formula; symmetry; case; method; remark; E_surf with the bulk solid and H2 molecules as reference states [J m-2]
wurtzite SiGe; P6_3mc, hexagonal; (10-10) facet, 10.1 Å thick hydrogen-passivated film; PBE; doubtful: it includes the strain energy of another functional's geometry; 0.206
wurtzite SiC; -; (11-20) facet, 4.6 Å thick hydrogen-passivated film; r2SCAN; -; 0.015
hexagonal-diamond Ge; -; (11-20) facet, 12.0 Å thick hydrogen-passivated film; WC; doubtful: it includes the strain energy of another functional's geometry; 0.269
SnGe; Imm2, orthorhombic; (010) facet, 19.7 Å thick hydrogen-passivated film; SevenNet-0 (machine-learned potential); -; 0.175
Si-III; -; (110) facet, 11.8 Å thick hydrogen-passivated film; RPBE; doubtful: it includes the strain energy of another functional's geometry; 0.137
Sn; P6_3/mmc, hexagonal; (0001) facet, 15.3 Å thick hydrogen-passivated film; PBE; -; 0.373
GeSi3; C2/m, monoclinic; (001) facet, 6.7 Å thick hydrogen-passivated film; r2SCAN; doubtful: it includes the strain energy of another functional's geometry; 0.499
SnSi3; Fmm2, orthorhombic; (010) facet, 9.6 Å thick hydrogen-passivated film; PBE; doubtful: it includes the strain energy of another functional's geometry; 0.279
SnSi2Ge3; I-4m2, tetragonal; (100) facet, 8.1 Å thick hydrogen-passivated film; PBE; doubtful: it includes the strain energy of another functional's geometry; 0.268
lonsdaleite (C); -; (10-10) facet, 4.3 Å thick hydrogen-passivated film; r²SCAN+D4; doubtful: it includes the strain energy of another functional's geometry; -0.511